Calculated properties

hydroxylated monoclinic HfO2(-111), with 2.3 terminal OH, 2.3 bridging OH and 2.3 H2O per nm², O atom (in C5HF6O2; bonded to C, and to Hf of the surface) of reacted hexafluoroacetylacetone (enol) (split into C5HF6O2 (on Hf) and H (on O)), coverage 0.76 per nm² / r2SCAN ΔSCF on r2SCAN+rVV10 geometries (remark: its lab check passed, but had no case like this; other products may be lower) / O 1s core ionization energy (relative to the vacuum level of the surface with no adsorbate, calibrated using one experimental peak): 536.99 eV / XPS chemical shift of O 1s from the substrate component: 2.26 eV / initial-state contribution to the substrate-referenced oxygen 1s binding-energy shift: 1.53 eV / final-state component of the O 1s CLS (referenced to the substrate line): 0.73 eV
silanol-terminated α-quartz SiO2(0001) slab (geminal SiOH: 9.7 nm⁻²), surface O atom (bonded to Si; accepting 2 H bonds from O; 0.2 Å below the adsorbate-free surface's top heavy atom) beside reacted Al(NMe2)3 (turned into C6H20AlN3 (with H2 from the slab, on O)), θ = 0.70 nm⁻² / PBEsol ΔSCF on r2SCAN+rVV10 geometries (remark: its lab check passed, but had no case like this; other products may be lower) / O 1s core ionization energy (relative to the vacuum level of the surface with no adsorbate, calibrated using one experimental peak): 536.09 eV / XPS chemical shift of O 1s from the substrate component: -1.89 eV